## white phosphorus (space group No. 2)
r2SCAN+rVV10 results
formation enthalpy: 0.17 eV per atom
experimental value: P (phase not stated): formation enthalpy = -4.2 kcal/mol (relative to solid P4)

## Ag₂GeTeO₆ (space group No. 146)
DFT-r2SCAN results
formation enthalpy: -1.03 eV per atom

## Ba2BeN2 (space group I4/mmm)
DFT-r2SCAN results
formation enthalpy: -0.86 eV per atom

## NbVF₆ (space group No. 148)
r2SCAN+rVV10 results
formation enthalpy: -3.23 eV per atom

## Ti₂SnO₆ (space group No. 162)
DFT-r2SCAN results
formation enthalpy: -2.79 eV per atom

## Th₂NiC (space group No. 63)
DFT-r2SCAN results
formation enthalpy: -0.43 eV per atom

## Ni₅CoS₈ (space group No. 166)
DFT-r2SCAN results
formation enthalpy: -0.51 eV per atom

## Cu2Ga2TeS3 (space group C2)
r2SCAN+rVV10 results
formation enthalpy: -0.57 eV per atom

## Zr₂CoCuSn₂ (space group No. 156)
DFT-r2SCAN results
formation enthalpy: -0.47 eV per atom

## La₄Zn₂O (space group No. 139)
DFT-r2SCAN results
formation enthalpy: -1.04 eV per atom

## Al2VO5 (space group Cmcm)
r2SCAN+rVV10 results
formation enthalpy: -3.05 eV per atom

## Cr₃AlB₄ (space group No. 47)
DFT-r2SCAN results
formation enthalpy: -0.38 eV per atom